First-principles data

At the transition-state theory on rev-vdW-DF2//r²SCAN+rVV10 level, the reaction O-WF5* + ZnEt2 → O-WEtF4* + ZnEtF (ligand swap with a co-reactant; following O-H* + WF6 → O-WF5* + HF; the grafted W is bonded to one O of the surface) on α-cristobalite SiO2(101) with 4.9 single Si-OH groups per nm² (surface cell area 1.63 nm²) (remark: not checked against measurements; a higher saddle may lie on the way; the products lie above the transition state) shows a log10 k_ads→TS (k in s⁻¹) at 100 °C of 3.1, a log10 k_ads→TS (k in s⁻¹) at 200 °C of 4.9, a log10 k_ads→TS (k in s⁻¹) at 300 °C of 6.0 and a log10 k_ads→TS (k in s⁻¹) at 400 °C of 6.9.